At the strained cells' levels (r2SCAN, without spin-orbit coupling) level, Ge8Se7S [P-1] shows a holes' deformation potential of 1.8 eV. According to r2SCAN+DMFT at 600 K with no U on the anions, paramagnetic, from the conductivity under 0.5 eV, Ca3Ti4N7 [C2/m] (double counting: following, bands: r2scan, kelvin: 600, wavelength: 5000) has a plasma energy of the conductivity under 0.5 eV by DMFT of 2.63 eV. According to r2SCAN, the tetragonal ThCu2Si2 (103) surface [I4/mmm] has a surface energy of 1.29 J/m². According to Boltzmann equation in the hybrid HSE06, double perovskite strontium aluminum tantalate [Fm-3m] (temperature: 300) has a mean lattice thermal conductivity in HSE06 at 300 K of 9.1 W/(m K), a lattice thermal conductivity in its worst direction at 300 K by the Boltzmann equation in HSE06 of 9.11 W/(m K), a ratio of the best direction's lattice thermal conductivity to the worst's at 300 K by the Boltzmann equation in HSE06 of 1.00, a mean width of the phonons, as a share of their frequency, at 300 K by the Boltzmann equation in HSE06 of 1.89 % and a share of the lattice thermal conductivity that is tunnelling between modes at 300 K by the Boltzmann equation in HSE06 of 7.30 %.